Calculated properties

In0.8125Ga0.1875As0.9375P0.0625/InAs (substrate: GaSb(001)) was studied in HSE06 + SOC, where its conduction band offset (InAs relative to In0.8125Ga0.1875As0.9375P0.0625) equals -0.035 eV, its valence band offset (In0.8125Ga0.1875As0.9375P0.0625 relative to InAs) equals 0.056 eV, its calculated Eg(In0.8125Ga0.1875As0.9375P0.0625) equals 0.242 eV and its calculated Eg(InAs) equals 0.263 eV.
Within HSE06 + SOC, Mg0.125Cd0.875S/Zn0.1875Mg0.8125S0.3125Se0.6875 (substrate: InP(001)) is found to have a conduction band offset (Zn0.1875Mg0.8125S0.3125Se0.6875 relative to Mg0.125Cd0.875S) of 0.969 eV, a valence band offset (Mg0.125Cd0.875S relative to Zn0.1875Mg0.8125S0.3125Se0.6875) of 0.046 eV, a calculated Eg(Cd0.875Mg0.125S) of 2.309 eV and a calculated Eg(Zn0.1875Mg0.8125S0.3125Se0.6875) of 3.324 eV.